Calculated properties

GGA-PBEsol gives GaRuBa2O6 (space group Fm-3m, #225) (remark: not the ground state) a net magnetization of 0.3 μ_B/atom.

HSE predicts that Au2Ni4MnMgN2 (space group I4/mmm, #139) (-1% biaxial strain in the (100) plane) (remark: not the ground state) has a net magnetization of 0.6 μ_B/atom.

SCAN+rVV10 predicts that FeRhCoSi (space group F-43m) (+1% uniaxial strain along [001]) has a net magnetization of 1.4 μ_B/atom.

optB86b-vdW+SOC gives NiPd4 (space group Fmmm, #69) a net magnetization of 0.4 μ_B/atom.

vdW-DF-cx predicts that MnRuTe4 (space group P2/m, #10) has a net magnetization of 0.5 μ_B/atom.

TM gives NiCu (space group R-3m) a net magnetization of 0.2 μ_B/atom.

GGA-PBEsol predicts that ω-iron (remark: doubtful) has a net magnetization of 0.5 μ_B/atom. When Fe (cubic) is measured, the saturation moment per atom is 2.22 μB (low temperature).

LDA (VWN) gives PtRuCa2O6 (space group C2/m, #12) a net magnetization of 0.1 μ_B/atom.

LAK gives L12 Pd3V (+2.25% uniaxial strain along [111]) (remark: not the ground state; doubtful) a net magnetization of 0.4 μ_B/atom.

r2SCANh gives TiCrSi3C5 (space group P3m1, #156) (+1% biaxial strain in the (0001) plane) a net magnetization of 0.2 μ_B/atom.

r²SCAN predicts that V2SSe2Te (space group P3m1) has a net magnetization of 0.4 μ_B/atom.

r²SCAN gives GaNiAu2 (space group P4/mmm, #123) (on the lattice of Ir2NiGa) a net magnetization of 0.0 μ_B/atom.